* Mg2In3Bi4 in C2/m: r2SCAN+rVV10 mean Bader basin volume V_Bader of Mg 8.8 Å³, mean Bader basin volume V_Bader of In 27.7 Å³, mean Bader basin volume V_Bader of Bi 39.5 Å³